First-principles data

(1 0 0)-oriented tetragonal SrPt2GaAl surface (I-4m2), thickness t = 8.4 Å by MACE-MPA-0 (machine-learned potential) => surface energy 0.94 J/m2